First-principles data

* InGaZnO4 with an amorphous structure, Zn atom (bonded to 4 O; 3.91 Å from the defect) at an O vacancy holding one H (charge +1; as H on metal; the missing O was bonded to 1 In, 1 Ga and 1 Zn; nearest metals In at 1.9 Å, Ga at 2.3 Å, Zn at 2.4 Å, In at 2.8 Å and In at 3.4 Å): r2SCAN (remark: such values missed their lab check; a learned potential made the glass) ⁶⁷Zn NMR quadrupolar coupling parameter C_Q -14.6 MHz, asymmetry η_Q of the quadrupole coupling tensor 0.81